First-principles data

| formula | symmetry | theory | surface energy γ [J/m^2] |
|---|---|---|---|
| Mg₂In₁₂Sn₁₀PTe₂₃(010) | Imm2 | r2SCAN+rVV10 | 0.37 |